rev-vdW-DF2 gives the band of the C-H stretch of CH2 bonded to C and N (the higher in wavenumber of 2 such; one mode per cell) at the reacting site before the step O-Hf(NEtMe)(OH)2* + H2O → O-Hf(OH)3* + HNEtMe (earlier: Hf(NEtMe)4 binds at O-H and loses NEtMe as HNEtMe, then H2O replaces the grafted group's NEtMe with OH, releasing HNEtMe (twice)) on Q³ α-cristobalite SiO₂(101) surface (4.9 SiOH nm⁻²) (1.6 nm² per periodic cell) (remark: not checked against measurements) an absolute IR intensity A per cell (E-field perpendicular to the surface) of 0.8 km/mol.